Computed values

Crystal; Case; Functional; Remark; Hirshfeld moment of Li [μB]; Net spin moment [μB]
one Li atom on defect-free freestanding single-layer InSe; at the saddle point for penetration through the sheet; r²SCAN+rVV10; the spin state depends on the k-mesh; 0.01; 1